Simulation summary

When PbCaTe2 (R-3m) is calculated with PET-OMat-S (machine-learned potential) (remark: without LO-TO splitting), the highest optical phonon frequency at Γ is 168 cm^-1. We ran PET-MAD-S 1.6 (machine-learned potential) on Nb3TaN4 (Imm2) (remark: without LO-TO splitting) and found that its highest optical phonon frequency at Γ is 667 cm^-1. We ran PET-OMAD-S (machine-learned potential) on Pb2SSe (C2/m) (remark: without LO-TO splitting) and found that its highest optical phonon frequency at Γ is 194 cm^-1. We ran PET-MAD-S 1.6+D3(BJ) (machine-learned potential) on In3Ga3Se4Te2 (Cm) (remark: without LO-TO splitting) and found that its highest optical phonon frequency at Γ is 292 cm^-1. When In5PAs4 (I-4m2) is calculated with PBEsol (remark: without LO-TO splitting), the highest optical phonon frequency at Γ is 299 cm^-1. We ran PET-MAD-S 1.6+D3(BJ) (machine-learned potential) on Bi4S3Te3 (C2/m) (remark: without LO-TO splitting) and found that its highest optical phonon frequency at Γ is 238 cm^-1. When AlSc4N5 (C2/m) is calculated with PET-OMAD-S (machine-learned potential) (remark: without LO-TO splitting), the highest optical phonon frequency at Γ is 663 cm^-1. We ran PET-MAD-S 1.6 (machine-learned potential) on WTi2Ge6 (C222) (remark: without LO-TO splitting) and found that its highest optical phonon frequency at Γ is 282 cm^-1. We ran PBEsol on Ru2GeSi (P2_1) (remark: without LO-TO splitting) and found that its highest optical phonon frequency at Γ is 426 cm^-1. We ran Stillinger-Weber (force field) on Zn3CdS2Se2 (P3m1) (remark: without LO-TO splitting) and found that its highest optical phonon frequency at Γ is 449 cm^-1. We ran MACE-MPA-0 (machine-learned potential) on PdFeAs2Se2 (P2_1) (remark: without LO-TO splitting) and found that its highest optical phonon frequency at Γ is 231 cm^-1. When NbZr2C2N (P-3m1) is calculated with PET-OMAD-S (machine-learned potential) (remark: without LO-TO splitting), the highest optical phonon frequency at Γ is 626 cm^-1. We ran PET-OMat-S (machine-learned potential) on AlGaIn3Sb5 (R3m) (remark: without LO-TO splitting) and found that its highest optical phonon frequency at Γ is 298 cm^-1. When Zn2C (P4_2/mnm) is calculated with PET-MAD-S 1.6 (machine-learned potential) (remark: without LO-TO splitting), the highest optical phonon frequency at Γ is 598 cm^-1. We ran PET-MAD-S 1.6 (machine-learned potential) on NbScB2 (Pmn2_1) (remark: without LO-TO splitting) and found that its highest optical phonon frequency at Γ is 653 cm^-1. When AlZnMn2 (P4/mmm) is calculated with PET-OMat-S (machine-learned potential) (remark: without LO-TO splitting), the highest optical phonon frequency at Γ is 311 cm^-1. We ran MACE-MPA-0 (machine-learned potential) on Pt2GeSi (P2_1/m) (remark: without LO-TO splitting) and found that its highest optical phonon frequency at Γ is 352 cm^-1. We ran PBE+D3(BJ) on Sn5MgO6 (Pmm2) (remark: without LO-TO splitting) and found that its highest optical phonon frequency at Γ is 604 cm^-1. When Sn2SiGe3 (P3m1) is calculated with MACE-MPA-0 (machine-learned potential) (remark: without LO-TO splitting), the highest optical phonon frequency at Γ is 304 cm^-1. We ran LDA on InScN2 (C2/m) (remark: without LO-TO splitting) and found that its highest optical phonon frequency at Γ is 598 cm^-1. When AlGa2In2P5 (R3m) is calculated with PBEsol (remark: without LO-TO splitting), the highest optical phonon frequency at Γ is 438 cm^-1. When Hg2AsI (R3m) is calculated with PBE+D3(BJ) (remark: without LO-TO splitting), the highest optical phonon frequency at Γ is 189 cm^-1. We ran PET-OMat-S (machine-learned potential) on HfNbN2 (P-6m2) (remark: without LO-TO splitting) and found that its highest optical phonon frequency at Γ is 635 cm^-1. When MoW2Ta2 (Cm) is calculated with EAM (force field) (remark: without LO-TO splitting), the highest optical phonon frequency at Γ is 228 cm^-1. We ran PET-OMat-S (machine-learned potential) on Ti2WZrC4 (R-3m) (remark: without LO-TO splitting) and found that its highest optical phonon frequency at Γ is 714 cm^-1. When AlInCu2O4 (P-3m1) is calculated with PBEsol (remark: without LO-TO splitting), the highest optical phonon frequency at Γ is 753 cm^-1. When AlIn2As2Sb (P3m1) is calculated with MACE-MPA-0 (machine-learned potential) (remark: without LO-TO splitting), the highest optical phonon frequency at Γ is 330 cm^-1. We ran PET-OMAD-S (machine-learned potential) on Al2Ga2InAs5 (Cm) (remark: without LO-TO splitting) and found that its highest optical phonon frequency at Γ is 351 cm^-1. When CoNiB2 (Amm2) is calculated with PET-OMat-S (machine-learned potential) (remark: without LO-TO splitting), the highest optical phonon frequency at Γ is 724 cm^-1. When Zn2HgSeTe2 (P3m1) is calculated with PET-MAD-S 1.6 (machine-learned potential) (remark: without LO-TO splitting), the highest optical phonon frequency at Γ is 192 cm^-1. We ran PET-OMAD-S (machine-learned potential) on PbSi2Ge3 (I-4m2) (remark: without LO-TO splitting) and found that its highest optical phonon frequency at Γ is 369 cm^-1. When MoTaC2 (P-6m2) is calculated with PBEsol (remark: without LO-TO splitting), the highest optical phonon frequency at Γ is 725 cm^-1.